ZnN6 in C2
functional: PET-MAD-S 1.6+D3(BJ) (machine-learned potential)
volume: 13.9 Å³ per atom